Q: What does PET-MAD-S 1.6+D3(BJ) (machine-learned potential) give for ordered Ga0.75Al0.25N (P-43m) (+0.8% biaxial strain parallel to (001))?
A: The V/N is 11 Å³ per atom.